Calculated properties

ScIr2Ga4 (R-3m); HSE12s; calculated energy gap 0.00 eV
NiCoS2 (P-4m2), [100] axis strained uniaxially by +1%; mBEEF; calculated energy gap 0.00 eV